DFT-PBEsol run on orthorhombic YGa (Cmcm, no. 63) (remark: without LO-TO splitting) finished: highest optical phonon frequency at Γ = 204 cm⁻¹